Mo2CaO4 (No. 63) by DFT-r2SCAN -> density of states N(E) averaged over approximately E_F ± 0.4 eV 0.283 states/eV per atom